Computed values

Calculations on amorphous Ge21S79 with r²SCAN+D3 (remark: a learned potential made the glass) yield a calculated electronic gap not counting tail states of 2.45 eV.
With HSE06, we obtain for amorphous Ge18As13Te69 (remark: a learned potential made the glass) a calculated electronic gap not counting tail states of 1.32 eV.
With HSE06, we obtain for Ge<sub>0.235</sub>Sb<sub>0.24</sub>Se<sub>0.525</sub> glass (remark: a learned potential made the glass) a calculated electronic gap not counting tail states of 1.81 eV.
With HSE06, we obtain for Ga<sub>0.09</sub>Ge<sub>0.38</sub>Te<sub>0.196</sub>Se<sub>0.334</sub> glass (remark: a learned potential made the glass) a calculated electronic gap not counting tail states of 1.60 eV.